Simulation summary

MgGaAlS4 [I-4]; r2SCAN; electron mass (in the ab plane) 0.32 m_e; electron mass (along c) 0.46 m_e
U2Co3BeSi4 (uranium cobalt beryllium silicide) [P-4m2, tetragonal]; r2SCAN; net magnetic moment 0.00 μB/atom
La2HfO5 [Cmcm]; r2SCAN; bulk over shear modulus 5.34; longitudinal sound speed 5.05 km/s; transverse sound speed 1.95 km/s; mean sound speed 2.21 km/s; Debye temperature 254 K; minimum lattice thermal conductivity 0.74 W/(m K)
Sn6TeSe3S2 [C2/m]; r2SCAN+rVV10; interband ε2 (3 eV) 20; interband ε2 (5 eV) 7.3
AgCu5F12 (silver copper fluoride) [P-1, triclinic]; r2SCAN+U; volume 12.0 Å³/atom
C14H28Li4O20 [P-1, triclinic]; r2SCAN+rVV10; electrons per atom (filled shells, H 1s) 0.4; band centre from the valence band top (filled shells, H 1s) -6.99 eV; electrons per atom (filled shells, C 2p) 2.5; band centre from the valence band top (filled shells, C 2p) -5.09 eV; electrons per atom (filled shells, O 2p) 4.9; band centre from the valence band top (filled shells, O 2p) -3.91 eV
CaGa3Ge (calcium gallium germanide) [Cm, monoclinic]; r2SCAN (remark: metallic, and in good metals electrons carry most of the heat); electronic thermal conductivity by Wiedemann Franz at 300 K (PBEsol) 20 W/(m K); bulk over shear modulus 1.92; longitudinal sound speed 4.28 km/s; transverse sound speed 2.37 km/s; mean sound speed 2.64 km/s; Debye temperature 287 K; minimum lattice thermal conductivity 0.67 W/(m K)
Y2Au3Al4Si2 [Cmmm]; r2SCAN; wavelength (dip in reflectance) 480 nm; reflectance (dip in reflectance) 42 %
Ce-Pu-Co-Sn compound Ce6PuCoSn2 [Fm-3m, cubic]; r2SCAN; formation energy -0.51 eV/atom
Ba2Ga(OH)7 [C2/c, monoclinic]; r2SCAN; energy above hull 0.0 meV/atom; cohesive energy 4.28 eV/atom; density 4.15 g/cm³
PuRuSi (plutonium ruthenium silicide) [Pnma, orthorhombic]; r2SCAN; nearest neighbours (Ru–Si) 2.44 Å; nearest neighbours (Pu–Ru) 2.90 Å
C6H16Cl2N2 [P21/c, monoclinic]; r2SCAN+rVV10; energy above hull 62 meV/atom; cohesive energy 4.05 eV/atom; density 1.31 g/cm³